Computed values

* a-WO3, Cr dopant on a W site: HSE06 hybrid DFT (remark: this method missed its lab check; a learned potential made the glass) standard deviation over sites of the vertical level above valence band (charge -2 to -1) 0.88 eV, standard deviation over sites of the vertical level above valence band (charge -3 to -2) 0.56 eV